DFT results

bare α-Al2O3(0001), C atom (bonded to 2 F and 2 C; one of 4 alike) of intact adsorbed octafluorocyclobutane, coverage 0.73 per nm² by HSE06 ΔSCF on r²SCAN+rVV10 geometries (remark: its lab check passed, but had no case like this; less sure, as electrons probably drifted into a level that the hole pulls down) -> C 1s XPS binding energy referred to the vacuum level of the surface before adsorption and calibrated to a single measured peak 297.30 eV
α-cristobalite SiO₂(101) surface with 2.4 OSi(CH3)3 and 2.4 OH groups per nm², C atom (in a molecule with no bond to the surface; bonded to H, N and C; one of 2 alike) of intact adsorbed pyridine, adsorbed at an areal density of 0.61/nm² by HSE06 ΔSCF on r²SCAN+rVV10 geometries (remark: its lab check passed, but had no case like this; one of several forms of this termination) -> C 1s XPS binding energy referred to the vacuum level of the surface before adsorption and calibrated to a single measured peak 290.97 eV
gaseous fluorodimethylaluminium (AlMe2F), C atom (bonded to 3 H and Al; one of 2 alike), in the isolated-molecule limit by PBEsol ΔSCF on r²SCAN+rVV10 geometries (remark: its lab check passed, but lacked some of these elements) -> carbon 1s ionisation energy referred to the vacuum level and calibrated against one measured line 290.03 eV, carbon 1s core-electron binding energy shift (ΔCEBE) from C bonded to 4 H in gaseous CH₄ -0.81 eV
bare Mo(110) surface, C atom (in C2H6N; bonded to 3 H and N; one of 2 alike) of reacted Mo(NtBu)2(NMe2)2 (split into C10H24MoN3 (on Mo) and C2H6N (on Mo)), adsorbed at an areal density of 0.65/nm² by RPBE ΔSCF on r²SCAN+rVV10 geometries (remark: its lab check passed, but had no case like this; other products may be lower) -> binding energy Eb of the carbon 1s level with respect to the Fermi energy after calibration to one experimental line 285.45 eV
bare RuAl(110), C atom (bonded to 3 H and C) of intact adsorbed HNEtMe, coverage 1.00 per nm² by r²SCAN ΔSCF on r²SCAN+rVV10 geometries (remark: its lab check passed, but had no case like this) -> binding energy Eb of the carbon 1s level with respect to the Fermi energy after calibration to one experimental line 284.90 eV
clean amorphous InGaZnO₄, C atom (in CF; bonded to F, and to O and Ga of the surface) of reacted CF2 (split into CF (on Ga and O) and F (on Ga and Zn)), adsorbed at an areal density of 0.86/nm² by PBEsol ΔSCF on r²SCAN+rVV10 geometries (remark: its lab check passed, but had no case like this; one small patch, and a learned potential made the glass; other products may be lower; less sure, as electrons probably drifted into a level that the hole pulls down) -> C 1s XPS binding energy referred to the vacuum level of the surface before adsorption and calibrated to a single measured peak 294.86 eV
bare Ir(111) surface, C atom (in CO; bonded to O, and to Ir of the surface) of reacted COS (split into CO (on Ir) and S (on Ir)), adsorbed at an areal density of 0.98/nm² by RPBE ΔSCF on r²SCAN+rVV10 geometries (remark: its lab check passed, but had no case like this; other products may be lower) -> binding energy Eb of the carbon 1s level with respect to the Fermi energy after calibration to one experimental line 285.95 eV
(2×2)-O_hcp/Ru(0001) at θ_O = 0.25, C atom (bonded to H, C and N, and to Ru of the surface; one of 2 alike) of intact adsorbed 1,3-dimethylimidazol-2-ylidene, adsorbed at an areal density of 0.99/nm² by r²SCAN ΔSCF on r²SCAN+rVV10 geometries (remark: its lab check passed, but had no case like this; a bond of the surface opens) -> binding energy Eb of the carbon 1s level with respect to the Fermi energy after calibration to one experimental line 285.46 eV
bare, unpassivated (001) surface of the C54 polymorph of TiSi₂, C atom (in C8H21N2Si; bonded to N and 3 C; one of 2 alike) of reacted SiH2(NHtBu)2 (split into C8H21N2Si (on Si and Ti) and H (on Si)), adsorbed at an areal density of 0.64/nm² by PBEsol ΔSCF on r²SCAN+rVV10 geometries (remark: its lab check passed, but had no case like this; the thin slab distorts; the surface is metastable, as it has a lower form; other products may be lower; the hole is probably overscreened in this small cell) -> binding energy Eb of the carbon 1s level with respect to the Fermi energy after calibration to one experimental line 286.85 eV
gaseous pentaethoxoniobium (Nb(OEt)5), C atom (bonded to 3 H and C; one of 5 alike), in the isolated-molecule limit by RPBE ΔSCF on r²SCAN+rVV10 geometries (remark: its lab check passed, but lacked some of these elements) -> carbon 1s ionisation energy referred to the vacuum level and calibrated against one measured line 290.25 eV, carbon 1s core-electron binding energy shift (ΔCEBE) from C bonded to 4 H in gaseous CH₄ -0.59 eV
aminated monoclinic HfO₂(001) slab with 3.8 NH₂ and 3.8 OH per nm², both in bridge sites, C atom (bonded to 2 O and C, and to N of the surface) of intact adsorbed acetic acid, adsorbed at an areal density of 0.95/nm² by PBEsol ΔSCF on r²SCAN+rVV10 geometries (remark: its lab check passed, but had no case like this; the surface is metastable, as it has a lower form; at best metastable, as a reacted form is lower; a bond of the surface opens) -> C 1s XPS binding energy referred to the vacuum level of the surface before adsorption and calibrated to a single measured peak 293.52 eV
hydroxylated wurtzite ZnO(0001), with 5.6 bridging OH per nm², C atom (in C2H6Ga; bonded to 3 H and Ga; one of 2 alike) of reacted GaMe3 (split into C2H6Ga (on O) and CH3 (on Zn)), coverage 0.92 per nm² by HSE06 ΔSCF on r²SCAN+rVV10 geometries (remark: its lab check passed, but had no case like this; the slab has an unscreened polarization field; the slab's own field lowers the top's lines by roughly 0.2 eV against the substrate's; other products may be lower) -> C 1s XPS binding energy referred to the vacuum level of the surface before adsorption and calibrated to a single measured peak 287.28 eV
bare W(110) surface, C atom (in C8H24N4Ta; bonded to 3 H and N, and to W of the surface) of reacted Ta(NMe2)5 (split into C8H24N4Ta (on W) and C2H6N (on W)), adsorbed at an areal density of 0.88/nm² by r²SCAN ΔSCF on r²SCAN+rVV10 geometries (remark: its lab check passed, but had no case like this; other products may be lower) -> binding energy Eb of the carbon 1s level with respect to the Fermi energy after calibration to one experimental line 285.40 eV
bare Co(0001) surface, C atom (bonded to 3 H and Si; one of 3 alike) of intact adsorbed SiMe3Cl, adsorbed at an areal density of 1.19/nm² by RPBE ΔSCF on r²SCAN+rVV10 geometries (remark: its lab check passed, but had no case like this; at best metastable, as a reacted form is lower; the hole is probably overscreened in this small cell) -> binding energy Eb of the carbon 1s level with respect to the Fermi energy after calibration to one experimental line 284.43 eV
gaseous N,N'-diisopropylacetamidine (HiPr-amd), C atom (bonded to H, N and 2 C; C-N 1.46 Å, C-C 1.52 to 1.53 Å), in the isolated-molecule limit by HSE06 ΔSCF on r²SCAN+rVV10 geometries -> carbon 1s ionisation energy referred to the vacuum level and calibrated against one measured line 291.34 eV, carbon 1s core-electron binding energy shift (ΔCEBE) from C bonded to 4 H in gaseous CH₄ 0.50 eV
bare Cu(111) surface, C atom (bonded to 3 F and C) of intact adsorbed CF3COOH, adsorbed at an areal density of 1.14/nm² by PBEsol ΔSCF on r²SCAN+rVV10 geometries (remark: its lab check passed, but had no case like this; a charge-transfer final state, so the main line may lie higher) -> binding energy Eb of the carbon 1s level with respect to the Fermi energy after calibration to one experimental line 292.14 eV
bare Rh(111) surface, C atom (in C2H6ClSi; bonded to 3 H and Si; one of 2 alike) of reacted SiMe2Cl2 (split into C2H6ClSi (on Rh) and Cl (on Rh)), adsorbed at an areal density of 1.01/nm² by r²SCAN ΔSCF on r²SCAN+rVV10 geometries (remark: its lab check passed, but had no case like this; other products may be lower) -> binding energy Eb of the carbon 1s level with respect to the Fermi energy after calibration to one experimental line 283.55 eV